compound, space group, system, method, remark, result
Al (aluminum), Fm-3m, "vacancy-assisted silver migration, substituting for Al, as a complex with a vacant Al site", r²SCAN, not checked against measurements, "3D migration barrier 0.76 eV; highest saddle-point energy for solute jumps, relative to the most stable solute–vacancy pair 0.56 eV; solute–vacancy binding enthalpy at 0 K (positive when the pair is bound) 0.10 eV"
Ti, P63/mmc, "Ru migration by the vacancy mechanism, on Ti's site, paired with a vacancy of Ti", RPBE on r2SCAN geometries, not checked against measurements; a lower path may be missing, "migration barrier within the (001) plane 0.65 eV; highest saddle-point energy for solute jumps, relative to the most stable solute–vacancy pair 0.65 eV"
diffusion of the interstitial N along the coincidence interface of tetragonal MoSi2(110) with Si-terminated 3C-SiC(111), -, "4:9 lattice match, 0.1° rotation, strains of -2% and -2.3% in SiC", GGA-PBEsol, the same calculation in r2SCAN missed its lab check; an idealized interface, "migration activation energy Ea,m parallel to [-111] 1.94 eV; activation energy for in-plane migration normal to [-111] 2.51 eV; minimum migration barrier over directions, relative to the bulk value 1.00 eV; migration barrier in the easiest direction minus the bulk's, plus the segregation energy -3.17 eV"
NbC (niobium monocarbide), Fm-3m, "vacancy-assisted sodium migration, substituting for Nb, as a complex with a vacant Nb site", r²SCAN, not checked against measurements; an upper bound; activation energies built on it missed their lab check, "3D migration barrier 4.59 eV; highest saddle-point energy for solute jumps, relative to the most stable solute–vacancy pair 2.71 eV"
Ti3SiC2 (titanium silicon carbide), P6_3/mmc, "vacancy-assisted lithium migration, substituting for Si, as a complex with a vacant Si site", r²SCAN, not checked against measurements; activation energies built on it missed their lab check, "migration barrier within the (001) plane 0.92 eV; highest saddle-point energy for solute jumps, relative to the most stable solute–vacancy pair 0.92 eV"
NbSi2 (niobium disilicide), P6_222, "vacancy-mediated silicon self-diffusion, diffusion of a constituent element", RPBE on r2SCAN geometries, not checked against measurements; activation energies built on it missed their lab check, migration barrier within the (001) plane 0.64 eV; upper bound on the migration barrier for three-dimensional diffusion 0.77 eV
diffusion of the pair of substitutional Zn and a vacancy on Al sites along the Σ5 (310)[001] symmetric tilt grain boundary in CsCl-type IrAl, -, -, r²SCAN, not checked against measurements, "migration activation energy Ea,m parallel to [001] 1.09 eV; migration activation energy Ea,m parallel to [1-30] 4.17 eV; minimum migration barrier over directions, relative to the bulk value -1.49 eV; migration barrier in the easiest direction minus the bulk's, plus the segregation energy -1.05 eV"
V2N (divanadium nitride), P-31m, "vacancy-assisted gallium migration, substituting for V, as a complex with a vacant V site", r²SCAN, not checked against measurements; activation energies built on it missed their lab check, "migration barrier within the (001) plane 2.86 eV; upper bound on the migration barrier for three-dimensional diffusion 2.99 eV; highest saddle-point energy for solute jumps, relative to the most stable solute–vacancy pair 0.64 eV"
cubic scandia, Ia-3, "scandium-vacancy-assisted migration of scandium-site germanium, path: the lowest for long-range travel, charge -2", r²SCAN, not checked against measurements, migration energy 2.35 eV
Ni3Si, Pm-3m, Re migration by the interstitial mechanism, r²SCAN, not checked against measurements, migration barrier within the (001) plane 1.33 eV; 3D migration barrier 1.44 eV; highest saddle-point energy along the Re diffusion path relative to bulk Re 6.45 eV
diffusion of the interstitial C along the coincidence interface of NiAl(110) with N-terminated wurtzite AlN(000-1), -, "8:11 lattice match, 12.4° rotation, strains of 3.7% and -2.7% in AlN", GGA-PBEsol, the same calculation in r2SCAN missed its lab check; an idealized interface; some host atoms leave their sites in the lowest form, "migration activation energy Ea,m parallel to [001] 1.73 eV; migration activation energy Ea,m parallel to [1-10] 1.32 eV; minimum migration barrier over directions, relative to the bulk value 0.90 eV; migration barrier in the easiest direction minus the bulk's, plus the segregation energy -0.91 eV"
diffusion of the pair of substitutional As and a vacancy on Si sites along the (101) twin boundary in MnP-type NiSi, -, -, RPBE, not checked against measurements, "migration activation energy Ea,m parallel to [010] 1.10 eV; migration activation energy Ea,m parallel to [-101] 1.30 eV; minimum migration barrier over directions, relative to the bulk value -0.28 eV; migration barrier in the easiest direction minus the bulk's, plus the segregation energy -0.30 eV"
Ti2N (dititanium nitride), P4_2/mnm, diffusion of interstitial gallium, RPBE on r2SCAN geometries, not checked against measurements, energy barrier for migration parallel to [001] 0.09 eV; 3D migration barrier 2.16 eV; highest saddle-point energy along the Ga diffusion path relative to bulk Ga 3.96 eV
NbB2 (niobium diboride), P6/mmm, "vacancy-assisted lithium migration, substituting for Nb, as a complex with a vacant Nb site", r²SCAN, not checked against measurements; the ideal crystal is unstable in this method; activation energies built on it missed their lab check, "migration barrier within the (001) plane 5.89 eV; upper bound on the migration barrier for three-dimensional diffusion 8.58 eV; highest saddle-point energy for solute jumps, relative to the most stable solute–vacancy pair 1.99 eV"
TaN (tantalum nitride), P-62m, "vacancy-assisted silicon migration, substituting for Ta, as a complex with a vacant Ta site", r²SCAN, not checked against measurements; activation energies built on it missed their lab check, "energy barrier for migration parallel to [001] 4.20 eV; upper bound on the migration barrier for three-dimensional diffusion 5.09 eV; highest saddle-point energy for solute jumps, relative to the most stable solute–vacancy pair 4.20 eV"
W (tungsten), Pm-3n, "vacancy-assisted zinc migration, substituting for W, as a complex with a vacant W site", optB86b-vdW on r2SCAN geometries, not checked against measurements, "3D migration barrier 2.80 eV; highest saddle-point energy for solute jumps, relative to the most stable solute–vacancy pair 1.34 eV; solute–vacancy binding enthalpy at 0 K (positive when the pair is bound) 0.18 eV"
Pd2Si (palladium silicide), P-62m, "vacancy-assisted potassium migration, substituting for Pd, as a complex with a vacant Pd site", optB86b-vdW on r2SCAN geometries, not checked against measurements; activation energies built on it missed their lab check, "migration barrier within the (001) plane 1.31 eV; upper bound on the migration barrier for three-dimensional diffusion 4.11 eV; highest saddle-point energy for solute jumps, relative to the most stable solute–vacancy pair 1.21 eV"
Ni2Al3, P-3m1, "vacancy-assisted lanthanum migration, substituting for Al, as a complex with a vacant Al site", RPBE on r2SCAN geometries, not checked against measurements; activation energies built on it missed their lab check, "migration barrier within the (001) plane 2.57 eV; upper bound on the migration barrier for three-dimensional diffusion 3.32 eV; highest saddle-point energy for solute jumps, relative to the most stable solute–vacancy pair 2.57 eV"
Ta2AlC, P6_3/mmc, diffusion of interstitial nickel, r²SCAN, not checked against measurements, migration barrier within the (001) plane 1.01 eV; upper bound on the migration barrier for three-dimensional diffusion 7.31 eV; highest saddle-point energy along the Ni diffusion path relative to bulk Ni 0.98 eV
CoSi2, Fm-3m, "Ni migration by the vacancy mechanism, starting from Ni on Si's site and a vacancy of Si, whose lowest pair has Ni moved to Co's site", r²SCAN, not checked against measurements; an upper bound; a lower path may be missing; activation energies built on it missed their lab check, "3D migration barrier 1.51 eV; highest saddle-point energy for solute jumps, relative to the most stable solute–vacancy pair 1.37 eV"
TaB2 (tantalum diboride), P6/mmm, diffusion of interstitial manganese, r²SCAN, not checked against measurements; the ideal crystal is unstable in this method, "migration barrier within the (001) plane 2.71 eV; 3D migration barrier 3.29 eV; highest saddle-point energy along the Mn diffusion path relative to bulk Mn 8.22 eV; true interstitial energy above the ground-state configuration on a host lattice site 2.44 eV; migration barrier for purely interstitial diffusion, without occupying a host lattice site 0.27 eV"
ZrC (zirconium carbide), Fm-3m, "vacancy-assisted cobalt migration, substituting for Zr, as a complex with a vacant Zr site", optB86b-vdW on r2SCAN geometries, not checked against measurements; a lower path may be missing; activation energies built on it missed their lab check, "3D migration barrier 4.26 eV; highest saddle-point energy for solute jumps, relative to the most stable solute–vacancy pair 4.24 eV"
θ-aluminum oxide, C2/m, "diffusion of interstitial ruthenium, path: the lowest for long-range travel along one line, charge +1", r²SCAN, a doubtful electronic state; not checked against measurements, migration energy 0.53 eV; ΔVm (> 0 if the migration barrier rises under compression) 2.2 Å^3
Ti2CN, I4_1/amd, "diffusion of interstitial manganese, alloy with ordered site occupancies", optB86b-vdW on r2SCAN geometries, not checked against measurements, energy barrier for migration parallel to [100] 0.25 eV; 3D migration barrier 0.94 eV; highest saddle-point energy along the Mn diffusion path relative to bulk Mn 6.49 eV
NbN (niobium nitride), P-6m2, "vacancy-assisted gallium migration, substituting for N, as a complex with a vacant N site", optB86b-vdW on r2SCAN geometries, not checked against measurements; activation energies built on it missed their lab check, "migration barrier within the (001) plane 3.17 eV; upper bound on the migration barrier for three-dimensional diffusion 5.55 eV; highest saddle-point energy for solute jumps, relative to the most stable solute–vacancy pair 1.73 eV"
Ni2Si (dinickel silicide), Pnma, "vacancy-assisted cadmium migration, substitutional on the Ni site, paired with a Ni vacancy, b < a < c setting", RPBE on r2SCAN geometries, not checked against measurements; activation energies built on it missed their lab check, "energy barrier for migration parallel to [100] 1.25 eV; upper bound on the migration barrier within the (001) plane 1.26 eV; upper bound on the migration barrier for three-dimensional diffusion 1.62 eV; highest saddle-point energy for solute jumps, relative to the most stable solute–vacancy pair 1.01 eV"
diffusion of the pair of substitutional Ta and a vacancy on Ti sites in bulk C54 TiSi2, -, -, GGA-PBEsol, not checked against measurements, Em 4.98 eV
Ag (silver), Fm-3m, "vacancy-assisted nickel migration, substituting for Ag, as a complex with a vacant Ag site", optB86b-vdW on r2SCAN geometries, not checked against measurements, "3D migration barrier 0.98 eV; highest saddle-point energy for solute jumps, relative to the most stable solute–vacancy pair 0.98 eV; solute–vacancy binding enthalpy at 0 K (positive when the pair is bound) 0.02 eV"
c-indium(III) oxide, -, "diffusion of interstitial vanadium, path: the lowest for long-range travel, charge +3", GGA-PBEsol, a doubtful electronic state; not checked against measurements, migration energy 1.48 eV; ΔVm (> 0 if the migration barrier rises under compression) 2.9 Å^3
Ti2AlC, P6_3/mmc, diffusion of interstitial tin, r²SCAN, not checked against measurements, migration barrier within the (001) plane 1.13 eV; upper bound on the migration barrier for three-dimensional diffusion 9.90 eV; highest saddle-point energy along the Sn diffusion path relative to bulk Sn 1.36 eV
MoN (molybdenum mononitride), Pnma, "diffusion of interstitial gold, lattice constants b < c < a", r²SCAN, "not checked against measurements; the perfect host can distort, which makes this less sure", "energy barrier for migration parallel to [010] 3.22 eV; upper bound on the migration barrier within the (100) plane 3.55 eV; upper bound on the migration barrier for three-dimensional diffusion 3.86 eV; highest saddle-point energy along the Au diffusion path relative to bulk Au 12.77 eV; true interstitial energy above the ground-state configuration on a host lattice site 2.13 eV; migration barrier for purely interstitial diffusion, without occupying a host lattice site 1.63 eV"
diffusion of the pair of substitutional P and a vacancy on Si sites in bulk fluorite NiSi2, -, -, r²SCAN, not checked against measurements, Em 1.47 eV